Calculated properties

At the r2SCAN on HSE06 geometries level, Al-site Ca in AlN (aluminum nitride) (charge +1, spin 1, about Cs symmetry, nucleus: Al with 4 N at 1.85 to 1.91 Å, 1.91 Å from the atom with the most spin, mean of 2 alike) shows a quadrupole coupling constant CQ(²⁷Al) of 5.71 MHz and a Voronoi spin population of the atom of -0.006 electrons.

According to DD-PBE0 on HSE06 geometries, Al-site Si complexed with Al-site Zn in alpha-alumina (charge +1, spin 1/2, about C1 symmetry, nucleus: Al with 6 O at 1.85 to 1.97 Å, 1.86 Å from the atom with the most spin) has a quadrupole coupling constant CQ(²⁷Al) of 2.95 MHz and a Voronoi spin population of the atom of -0.004 electrons.